DFT results

| Crystal | Symmetry | Theory | Optical reflectivity R at 450 nm [%] | Optical reflectivity R at 550 nm [%] | Optical reflectivity R at 633 nm [%] | Optical reflectivity R at 650 nm [%] |
|---|---|---|---|---|---|---|
| ErRuGa$_{3}$ | Pm-3m, #221 | r²SCAN | 50 | 54 | 57 | 57 |
| CaAu$_{2}$Ga$_{3}$ | C2/m, #12 | r²SCAN | 64 | 65 | 65 | 65 |
| YCoGa$_{4}$ | Pmma, #51 | r²SCAN | 57 | 56 | 56 | 57 |
| BaIr$_{2}$Al$_{9}$ | P6/mmm, #191 | r²SCAN | 58 | 60 | 55 | 54 |
| Sc6Ni5Ir | Cmmm | r²SCAN | 36 | 32 | 42 | 45 |
| Y3Ni3Al8 | C2/m | r²SCAN | 52 | 52 | 55 | 55 |
| Nb2BeGe | P21/m | r²SCAN | 47 | 49 | 51 | 52 |
| Pt2AgB | R-3m | r²SCAN | 41 | 48 | 61 | 62 |